Computed values

crystal & case & theory & remark & substitution energy E_sub (Sn from solid α-Sn, Ti to solid Ti) [eV] \\
\hline
substitutional Sn on the Ti site 1.0 Å below the Si-terminated C49-TiSi2(021) surface & a < c < b, off-site Sn after relaxation & RPBE on rescaled rev-vdW-DF2 geometries & the same calculation in rev-vdW-DF2 missed its lab check on pure metals; the real surface would probably be partly covered by its own adatoms; metastable, as the impurity lies lower away from the site & 2.13 \\